{"formula": "Li2Co3MnO8", "sg": "C2/m", "xc": "r2SCAN+U", "hole mass (at 9° from the normal to the bc plane) [m_e]": 2.0, "hole mass (along b) [m_e]": 2.7, "hole mass (at 9° from c) [m_e]": 5.3}
{"formula": "ZnGaON", "sg": "Pca2_1", "xc": "GW (G₀W₀@r2SCAN)", "theoretical band gap [eV]": 3.01}
{"formula": "NbFeRuAl", "sg": "F-43m", "xc": "r2SCAN with spin–orbit coupling", "valence split off energy [eV]": 0.035, "valence spin splitting [meV]": 0.00, "conduction spin splitting [meV]": 0.00}
{"formula": "Zr3Mn2In", "sg": "P4/mmm", "xc": "DFT (r2SCAN)", "net moment [μB/atom]": 0.00}